Simulation summary

When a surface O atom (bonded to H and 2 Mg, and to Si of the adsorbate; donating an H bond to Cl; 0.3 Å above the adsorbate-free surface's top heavy atom; one of 2 alike) beside reacted SiH2Cl2 (split into SiH2 (on O) and 2 × Cl (with no bond to the surface)) on (111) facet of MgO, hydroxylated to 13.1 bridging OH per nm² (coverage 1.09 per nm²) is calculated with r2SCAN+rVV10 (remark: other products may be lower), the internuclear distance of the oxygen-hydrogen bond is 1.09 angstrom, the shortest O–Mg bond length is 2.20 angstrom, the longest O–Mg bond length is 2.22 angstrom, the surface–adsorbate O–Si bond length is 1.69 angstrom and the d(H···Cl) of the donated H-bond is 1.73 angstrom.
When an O atom (bonded to H and C, and to Zn of the surface; donating an H bond to S) of intact adsorbed EtOH on bare zinc-blende ZnS(110) (coverage 0.82 per nm²) is calculated with r2SCAN+rVV10, the internuclear distance of the oxygen-hydrogen bond is 0.97 angstrom, the internuclear distance of the oxygen-carbon bond is 1.45 angstrom, the oxygen–zinc bond distance to the surface is 2.08 angstrom, the d(H···S) of the donated H-bond is 2.56 angstrom and the height relative to the topmost heavy atom of the surface before adsorption is 1.3 angstrom.
We ran r2SCAN+rVV10 on a surface O atom (bonded to 2 H and Hf; donating an H bond to Cl; 0.4 Å above the adsorbate-free surface's top heavy atom) beside intact adsorbed NbCl5 on hydroxylated monoclinic HfO2(-111), with 2.3 terminal OH and 2.3 bridging OH per nm² (coverage 0.76 per nm²) (remark: a bond of the surface opens) and found that its internuclear distance of the oxygen-hydrogen bond is 0.97 angstrom, its internuclear distance of the oxygen-hafnium bond is 2.26 angstrom and its d(H···Cl) of the donated H-bond is 2.19 angstrom.
When a surface O atom (bonded to H and 2 Al, and to Al of the adsorbate; donating 2 H bonds to O; 0.1 Å above the adsorbate-free surface's top heavy atom) beside the adsorbed product of the step O-AlMe(OiPr)* + H2O2 → O-Al(OMe)(OiPr)* + H2O (earlier: AlMe2(OiPr) monomer binds at O-H and loses Me as CH4) on hydroxylated α-Al2O3(0001), with 15.3 bridging OH per nm² (coverage 0.73 per nm²) is calculated with r2SCAN+rVV10 (remark: the product may have lower forms), the internuclear distance of the oxygen-hydrogen bond is 0.99 angstrom, the shortest O–Al bond length is 1.86 angstrom, the longest O–Al bond length is 2.18 angstrom, the surface–adsorbate O–Al bond length is 1.89 angstrom and the shortest donated H···O hydrogen-bond length is 1.92 angstrom.
We ran r2SCAN+rVV10 on an O atom (in H2IO3Si; bonded to H and O; accepting an H bond from O, donating an H bond to O) of the adsorbed product of the step O-SiH2I* + O3 → O-SiHI(OOOH)* (earlier: SiH2I2 binds at O-H and loses I as HI) on α-cristobalite SiO2(101) with 4.9 single silanols per nm² (coverage 0.61 per nm²) (remark: the product may have lower forms) and found that its internuclear distance of the oxygen-hydrogen bond is 0.99 angstrom, its r(O-O) is 1.41 angstrom, its H···acceptor distance of the hydrogen bond accepted from O is 1.88 angstrom, its d(H···O) of the donated H-bond is 1.80 angstrom and its height relative to the topmost heavy atom of the surface before adsorption is 1.1 angstrom.
When an O atom (bonded to H and C, and to Pd of the surface) of intact adsorbed EtOH on uncovered (111) face of palladium (coverage 0.95 per nm²) is calculated with r2SCAN+rVV10, the internuclear distance of the oxygen-hydrogen bond is 0.97 angstrom, the internuclear distance of the oxygen-carbon bond is 1.45 angstrom, the oxygen–palladium bond distance to the surface is 2.30 angstrom and the height relative to the topmost heavy atom of the surface before adsorption is 2.3 angstrom.
When a surface O atom (bonded to H and 3 Zn; 0.1 Å above the adsorbate-free surface's top heavy atom) beside intact adsorbed iPrOH on hydroxylated wurtzite ZnO(0001), with 5.6 bridging OH per nm² (coverage 0.92 per nm²) is calculated with r2SCAN+rVV10 (remark: the slab has an unscreened polarization field; at best metastable, as a reacted form is lower; a bond of the surface opens), the internuclear distance of the oxygen-hydrogen bond is 0.96 angstrom, the shortest O–Zn bond length is 2.12 angstrom and the longest O–Zn bond length is 2.18 angstrom.
We ran r2SCAN+rVV10 on a surface O atom (bonded to H and 2 Zr, and to Zr of the adsorbate; level with the adsorbate-free surface's top heavy atom) beside the adsorbed product of the step O-H* + ZrCp(NMe2)3 → O-Zr(C5H5)(NMe2)2* + HNMe2 on hydroxylated monoclinic ZrO2(001), with 7.5 bridging OH per nm² (coverage 0.93 per nm²) (remark: the product may have lower forms) and found that its internuclear distance of the oxygen-hydrogen bond is 0.96 angstrom, its shortest O–Zr bond length is 2.19 angstrom, its longest O–Zr bond length is 2.34 angstrom and its surface–adsorbate O–Zr bond length is 2.22 angstrom.